First-principles data

We ran LAK on r²SCAN geometries on an O atom (bonded to 3 In and 1 Zn; 3.11 Å from the defect) at interstitial H (charge -1; as a hydroxyl; nearest metals Zn at 2.3 Å, Zn at 2.6 Å, In at 2.9 Å, In at 3.0 Å and In at 3.3 Å) in low-density a-InGaZnO4 (ρ = 5.24 g/cm³) (remark: such values missed their lab check; a learned potential made the glass; metals trap two of the electrons, and in HSE06 such forms are almost never as stable as charge +1) and found that its NQCC C_Q for ¹⁷O is -1.06 MHz.